Computed values

r²SCAN with spin–orbit coupling predicts that tetragonal Ca4Al6O12(SO4) (tetracalcium trialuminate sulfate) in I-4, No. 82 has a valence spin splitting of 0.00 meV and a conduction spin splitting of 0.00 meV.

DFT-r2SCAN predicts that Sc3Pd4Si4 in Immm has an elastic constant (C11) of 228 GPa, an elastic constant (C12) of 89.5 GPa, an elastic constant (C13) of 102 GPa, an elastic constant (C22) of 282 GPa, an elastic constant (C23) of 85.2 GPa and an elastic constant (C33) of 261 GPa.

DFT-r2SCAN predicts that orthorhombic NaSi6 in Cmcm, No. 63 has a states at the Fermi level per eV per atom of its element (Si 3p) of 0.17.

r²SCAN+rVV10 predicts that K3YSb2Te6 in C2/m has an electrons per atom (filled shells, K 3p) of 6.0, a band centre from the valence band top (filled shells, K 3p) of -13.96 eV, an electrons per atom (filled shells, Y 4d) of 1.8, an electrons per atom (filled shells, Sb 5s) of 2.0, a band centre from the valence band top (filled shells, Sb 5s) of -8.26 eV and an electrons per atom (filled shells, Sb 5p) of 2.6.

DFT-r2SCAN gives LaRhPd4 in Cmmm an absorption of a small sphere in water (400 to 700 nm) of 15 μm²/μm³ and an absorption of a small sphere in water (700 to 1350 nm) of 4.6 μm²/μm³.

r²SCAN+rVV10 gives monoclinic Mg5ZnCl12 in C2/m, No. 12 a mean Bader basin volume (Mg) of 5.4 Å³, a mean Bader basin volume (Zn) of 10.3 Å³ and a mean Bader basin volume (Cl) of 29.7 Å³.

r²SCAN+U predicts that UBrF2 in Cmcm has a magnetisation of 0.44 T.

DFT-HSE06 predicts that SrZnF6 in P-1 has a calculated band gap of 2.21 eV.